{"formula": "CaAsSe3", "sg": "P1", "xc": "DFT (LDA)", "remark": "doubtful: it includes the strain energy of another functional's geometry", "enthalpy of formation [eV per atom]": -0.76}
{"formula": "Pt3Cu4", "sg": "C2/m", "xc": "DFT-PBEsol", "incompressibility [GPa]": 215}
{"formula": "Hf3CP", "sg": "Cmcm", "case": "substitutional S on the C site (SC), 1 in 6", "xc": "DFT-PBEsol", "energy of substitution [eV]": -0.44}
{"formula": "L21 MnPd2In", "xc": "DFT (r2SCAN)", "magnetic moment [μB/atom]": 1.11}